Computed values

At the DFT (r2SCAN) level, a neutral Ge-site vacancy (site 7 of 11) in rhombohedral Ge11Sn3 (No. 160) (Ge-rich case, periodic cell with 42 atoms) shows a defect formation energy of 1.44 eV.
According to r²SCAN+D3(BJ), a neutral B vacancy in BSF (P21/m) (24-atom cell, from the pure elements) has a defect formation energy of 4.20 eV.
At the r²SCAN+D3(BJ)-ATM level, a neutral Si-site vacancy in tetragonal ordered Sn0.25Ge0.25Si0.5O2 (No. 81) (pure-element reservoirs, 48-atom supercell) (remark: doubtful: it includes the strain energy of another functional's geometry) shows a defect formation energy of 15.45 eV.
According to SevenNet-0 (machine-learned potential), a neutral O interstitial in tetragonal GaGeNaO4 (No. 82) (pure-element reservoirs, 35-atom supercell) has a defect formation energy of 1.61 eV.
At the DFT (r2SCAN) level, a neutral Sb-on-Pd antisite (site 2 of 3) in Sr3Pd4Sb4 (Pmmm) (33-atom cell, from the pure elements) shows a defect formation energy of 1.63 eV.
According to DFT (r2SCAN), a neutral Te-site vacancy in rhombohedral Ni2O6SrTe (No. 146) (pure-element reservoirs, 40-atom supercell) (remark: doubtful: a label or description may not fit the structure that was computed) has a defect formation energy of 5.12 eV.
According to DFT (PBEsol), a neutral C vacancy (next to 4 Hf and 2 Ti) in HfTi2C2N (I4mm) (30-atom cell, from the pure elements) has a defect formation energy of 0.63 eV.
At the GAM level, a neutral Co vacancy in Mo2CoNi (P4/mmm) (32-atom cell, from the pure elements) (remark: doubtful: it includes the strain energy of another functional's geometry) shows a defect formation energy of 2.96 eV.
At the r²SCAN+SOC level, a neutral Ag-site vacancy in tetragonal Ag2Au9Pd (No. 123) (pure-element reservoirs, 24-atom supercell) (remark: doubtful: it includes the strain energy of another functional's geometry) shows a defect formation energy of 0.74 eV.
According to DFT (PBEsol), a neutral Sr interstitial in tetragonal ordered Ba0.5Sr2.5Mg2 (No. 123) (pure-element reservoirs, 40-atom supercell) has a defect formation energy of 1.67 eV.
According to DFT (r2SCAN), a neutral As-site vacancy (site 1 of 2) in trigonal Al2AsGaN2 (No. 156) (pure-element reservoirs, 48-atom supercell) has a defect formation energy of -0.56 eV.
At the DFT (r2SCAN) level, a neutral Hf interstitial in Hf3B2Bi (P63/mmc) (36-atom cell, from the pure elements) shows a defect formation energy of 5.34 eV.
At the r²SCAN+SOC level, a neutral S vacancy (site 1 of 5) in Cd4Zn4S5Te3 (P3m1) (48-atom cell, from the pure elements) (remark: doubtful: it includes the strain energy of another functional's geometry) shows a defect formation energy of 3.27 eV.
At the TM level, a neutral Ba-site vacancy in cubic Ba2MgO6Pt (No. 225) (pure-element reservoirs, 30-atom supercell) (remark: doubtful: it includes the strain energy of another functional's geometry) shows a defect formation energy of 9.30 eV.
According to DFT (r2SCAN), a neutral Cu-site vacancy in tetragonal Al4Cu2Ni (No. 139) (pure-element reservoirs, 28-atom supercell) has a defect formation energy of 0.49 eV.
At the hybrid DFT (HSE06) level, a neutral O-site vacancy in calcite-type BFeO3 (pure-element reservoirs, 40-atom supercell) (remark: doubtful: it includes the strain energy of another functional's geometry) shows a defect formation energy of 5.67 eV.
At the DFT (PBEsol) level, a neutral Se vacancy (4-fold site) in K3BiAs6Se12 (P-3) (44-atom cell, from the pure elements) shows a defect formation energy of 1.10 eV.
According to DFT (r2SCAN), a neutral La vacancy (14-fold site) in La5Ag2In (I4/mcm) (32-atom cell, from the pure elements) has a defect formation energy of 1.26 eV.
According to r²SCAN+D3(BJ)-ATM, a neutral Na-site vacancy in tetragonal ordered Rb0.5Na0.5MgBi (No. 99) (pure-element reservoirs, 24-atom supercell) has a defect formation energy of 1.47 eV.
According to hybrid DFT (HSE06), a neutral Cu-site vacancy (next to 8 Cu and 2 Si) in triclinic CaCu11Si (No. 2) (pure-element reservoirs, 26-atom supercell) (remark: doubtful: it includes the strain energy of another functional's geometry) has a defect formation energy of 0.82 eV.
According to SevenNet-l3i5 (machine-learned potential), a neutral N-site vacancy (next to 2 Ga and 2 Zn) in orthorhombic Ga2N4SnZn (No. 25) (pure-element reservoirs, 32-atom supercell) has a defect formation energy of 2.53 eV.
According to r²SCAN+rVV10, a neutral Cr-site vacancy in cubic Cr4MoNb (No. 216) (pure-element reservoirs, 24-atom supercell) has a defect formation energy of 2.14 eV.
At the TPSS level, a neutral Ru interstitial in tetragonal ordered LaRuGe0.5Si0.5 (No. 99) (pure-element reservoirs, 24-atom supercell) (remark: doubtful: it includes the strain energy of another functional's geometry) shows a defect formation energy of 1.48 eV.
At the PET-MAD-S 1.6 (machine-learned potential) level, a neutral Si antisite on the Ga site in tetragonal GaPtSi (No. 129) (pure-element reservoirs, 24-atom supercell) shows a defect formation energy of 0.33 eV.